DFT results

We ran r2SCAN meta-GGA on glassy 50ZrO2–37SiO2–13TiO2 (mol%) (remark: a learned potential made the glass) and found that its zero-frequency dielectric constant is 13.4. When glassy Hf0.5Y0.25Al0.17Si0.08O0.822N0.646 is calculated with r2SCAN meta-GGA (remark: a learned potential made the glass), the zero-frequency dielectric constant is 18.8. When glassy Sb15Ge13Te48Se24 is calculated with r2SCAN meta-GGA (remark: a learned potential made the glass), the zero-frequency dielectric constant is 25.1. When glassy 41.1Al2O3–23.4B2O3–22.4Li2O–13.1SiO2 (mol%) is calculated with r2SCAN meta-GGA (remark: a learned potential made the glass), the zero-frequency dielectric constant is 6.46.